Simulation summary

(110)-oriented FeMnAs surface [F4̄3m], 7.7 Å film
functional: MS-PBEl
remark: doubtful
magnetic moment per atom: 0.7 μB/atom

Sc4Rh3Cu [P4/mmm]
functional: SevenNet-l3i5 (machine-learned potential)
lowest optical phonon frequency at Γ (imaginary shown as negative): 55.03 cm⁻¹

InTi₄GeC₂ [P6̄m2], neutral In vacancy, 32-atom cell, from the pure elements
functional: SCAN+rVV10
remark: doubtful: it includes the strain energy of another functional's geometry
formation energy: 2.7 eV

(100)-oriented SnNiRhLaSb surface [P4/nmm], 6.6 Å film
functional: HSE06
theoretical VBM–CBM gap: 0.0 eV

(001)-oriented MnTa₂ surface [I4/mmm], 19.3 Å film
functional: HSE06
work function Φ: 4.4 eV

cooperite (PtS), Pt-site Na, 1 in 16
functional: HSE06
remark: doubtful: it includes the strain energy of another functional's geometry
substitution energy E_sub: 1.0 eV

(110)-oriented SnNiPtSc surface [F4̄3m], 6.8 Å film
functional: PBEsol
N(E) within ~0.2 eV of EF: 0.583 states/eV per atom

(100)-oriented Al₂Ga₂Mg surface [I4/mmm], 6.2 Å film
functional: r2SCAN+SOC
surface energy σ: 0.9 J/m^2